1. clean aluminum (111) surface, ordered monolayer of the thiol C11H24S (R-SH → RS* + ½ H2, R = undecyl), areal density 3.63 nm⁻², 1-molecule supercell: r2SCAN+rVV10 on rev-vdW-DF2 geometries (remark: this kind of calculation missed its lab check; such changes were mostly too negative; a thicker slab binds a little more weakly) ΔΦ -0.90 eV
2. clean wurtzite ZnO(10-10), ordered monolayer of the sulfonic acid C8H18O3S (R-SO3H → RSO3* + H*, R = octyl, H* on a surface anion), areal density 2.98 nm⁻², 1-molecule supercell: optB88-vdW on rev-vdW-DF2 geometries (remark: this kind of calculation missed its lab check; such changes were mostly too negative) coating-induced work function change Δφ from the vacuum level shift under flat-band conditions 0.11 eV